First-principles data

Q: What does HISS give for H interstitial (H_i) near the interface, o-HfO2(100) on a-SiO2 (host a-SiO2, depth from interface 2: 2.8 Å, bonded neighbors: 1 O at q = +1, 1 Hf and 1 Si at q = -1) (remark: one site in one model; one charge is only metastable; its depth differs with its charge; the same calculation in HSE06 missed its lab check)?
A: The transition level above valence band of orthorhombic HfO2 (+1/0) is 6.98 eV.